First-principles data

With RPBE//rev-vdW-DF2, we obtain for Ta(CH$_{3}$OH)(CH$_{3}$O)$_{2}$(NH$_{2}$)/ε-TaN(10$\bar{1}$1) (N-terminated surface) (remark: the same calculation in rev-vdW-DF2 missed its lab check) a reaction energy of formation from solid tantalum and the gases CH$_{4}$, H$_{2}$O, NH$_{3}$ and H$_{2}$ of 0.70 eV.
Calculations on the surface reaction CN(ads) → C(ads) + N(ads) on Rh(111) with 6.0 preadsorbed N atoms per nm² (1.01 nm² cell) with r²SCAN+rVV10//rev-vdW-DF2 (remark: not checked against measurements; the layer rearranges into a lower form than its reference; the layer has a lower arrangement that the search missed; the slab's lower magnetic state isn't used) yield a reaction energy for separately adsorbed reactants and products of 0.58 eV.
Calculations on the aqueous-phase reaction of NH$_{3}$ with Si(SiH$_{3}$)$_{2}$(OH)-SiH$_{3}$ (Si cluster model) that breaks the Si-Si bond (3 further explicit waters, etchant at 1 mol/L, direct path with no adduct) with PBE0-D3(BJ)/SMD//B3LYP-D4 (remark: this method missed its lab check) yield a ΔG of the reactant complex vs. separated reactants (25 °C) of 10.7 kJ mol⁻¹, a TS1 Gibbs energy minus the sum of the isolated reactant Gibbs energies (Si-N formation, Si-Si scission, T = 25 °C) of 121.5 kJ mol⁻¹, an intermediate free energy referenced to the free reactants (bond broken, entering group bonded to the centre, 25 °C) of 105.8 kJ mol⁻¹, a G$_{rel}$ of the 2nd TS (H transfer, 25 °C, reference: reactants at infinite separation) of 103.4 kJ mol⁻¹ and a ΔG(separated reactants → product complex) at 25 °C of -9.4 kJ mol⁻¹.
Calculations on interstitial Ru in bixbyite In2O3 (space group Ia-3) with HSE06 + a hydrogenic model with r²SCAN's band mass (remark: a lower state may be missing; less sure for a partly filled d or f shell; the host's gap may be too narrow; this method missed its lab check) yield an E(+/2+) - E$_{VBM}$ of 2.51 eV, an E$_{CBM}$ - E(+/2+) of 0.10 eV, an E(0/+) - E$_{VBM}$ of 2.58 eV and an E$_{CBM}$ - E(0/+) of 0.03 eV.
Calculations on cyclo[CH(SiI$_{2}$)CHCHCHCH]* -> (Cp)* + SiI$_{2}$* on Si-terminated NbSi$_{2}$(10$\bar{1}$2) with harmonic transition-state theory on optB88-vdW//rev-vdW-DF2 (remark: the same calculation in rev-vdW-DF2 missed its lab check on barriers; the surface itself rearranges; further bonds break past the saddle) yield a lg(k$_{rev}$/s⁻¹) at 300 °C, site-normalised, unit coverages of 7.1.
With B2GP-PLYP-D3(BJ)//ωB97X-D3(BJ), we obtain for the gas-phase dissociation HfCpBr2 → HfCpBr + Br (remark: not checked against measurements; a ground state's spin is unsure) a BDE(0 K) of 4.68 eV.
Calculations on H interstitial in amorphous InGaZnO$_{4}$ (mean over 9 sites with 2 Zn around the site) with HSE06 (remark: a learned potential made the glass; not checked against measurements; in r2SCAN it would probably ionise first at some sites) yield a smallest activation energy for an elementary H jump between metal cations, charge state -1 of 0.68 eV.
With r²SCAN-D4/SMD//B3LYP-D4, we obtain for the aqueous cleavage of the Si-O bond of Si(OSiH3)(OH)2-OH (a cluster model of SiO2) by F⁻ (3 further explicit waters, etchant at 1 mol/L, associative path) (remark: this method missed its lab check) a ΔG of the reactant complex vs. separated reactants (25 °C) of -2.1 kJ mol⁻¹, a ΔG$_{TS1}$ relative to the sum of the isolated reactants (Si–F bond making, T = 25 °C) of 43.5 kJ mol⁻¹, a ΔG of the adduct intermediate with respect to the separate reactants at 25 °C of 21.0 kJ mol⁻¹, a Gibbs free energy of TS2 (Si–O bond cleavage with 2 H transfers) relative to the separated reactants at 25 °C of 65.8 kJ mol⁻¹ and a ΔG(separated reactants → product complex) at 25 °C of 14.0 kJ mol⁻¹.
With r²SCAN + a Boltzmann size-effect model, we obtain for CrB-type BV (averaged over orientations, single crystal with fully diffuse surfaces) (remark: not checked against measurements; its bulk resistivity comes from a calculation that missed its lab check) a square-wire resistivity at 295 K and 5 nm linewidth of 37.9 μΩ-cm, a square-wire resistivity at 295 K and 10 nm linewidth of 24.1 μΩ-cm, a square-wire resistivity at 295 K and 20 nm linewidth of 17.0 μΩ-cm and a square-wire resistivity at 295 K and 50 nm linewidth of 12.8 μΩ-cm.
Calculations on the reaction Hf(OCH3)* + 3 F* → Hf vacancy + HfF3(OCH3)(g) at a top Hf atom (originally bonded to 5 F and 1 O) on amorphous HfO$_{2}$ with 6.7 F/nm² (1.19 nm² cell) with rev-vdW-DF2//r²SCAN+rVV10 (remark: not checked against measurements; one patch of a glass that a learned potential made; the surface is metastable, as it has a lower form) yield an energy required for desorption of the etch product of 3.73 eV.
Calculations on the band of the symmetric N-H stretch of hydrogen-bonded NH2 bonded to Si (one mode per cell) at the reacting site before the step N-MoCl4* + NH3 → N-MoCl3(NH2)* + HCl (earlier: MoCl5 binds at N-H and loses Cl as HCl; one surface proton had also moved) on β-Si$_{3}$N$_{4}$(0001) covered with NH$_{2}$ (6.0 nm⁻²) and NH (6.0 nm⁻²) (1.5 nm² cell) with r²SCAN+rVV10 (remark: not checked against measurements) yield an I$_{IR}$ per cell (E ⊥ surface) of 12 km/mol.
Calculations on the reaction MoOCl4(g) + 3 SiH4(g) → Mo(s) + 2 SiCl2(g) + SiH3OH(g) + 4 H2(g) with ωB97M-V with measured sublimation enthalpies (remark: this method missed its lab check) yield a reaction enthalpy at 298 K of -2.27 eV.